crystal; space group; case; theory; remark; result
Cu11 Ga3; No. 38; (1 0 0) surface; r²SCAN; on the Cu6Ga side of (100), next to Cu; "activation barrier E_a for dissociative adsorption of CH4(g) calculated with the r2SCAN functional 1.347 eV; r2SCAN dissociative adsorption energy of CH4 (adjacent fragments) 0.35 eV; CH4 dissociation TS energy (r2SCAN) 1.35 eV"
monoclinic Gd2MoO6; -; (4 2 -1) surface; r²SCAN; on (42−1), C next to Gd, H to Gd and O; "activation barrier E_a for dissociative adsorption of CH4(g) calculated with the r2SCAN functional 0.91 eV; r²SCAN barrier height ΔE‡ for dissociating adsorbed CH4 1.21 eV; CH4 dissociation TS energy (r2SCAN) 0.91 eV"